Calculated properties

compound & space group & method & calculated largest eigenvalue gap in the neighborhood of the Fermi level [eV] & calculated HOMO-LUMO gap [eV] \\
\hline
RbNa$_2$TaSe$_4$ & I$\bar{4}$2m & HISS & 3.295 & 3.295 \\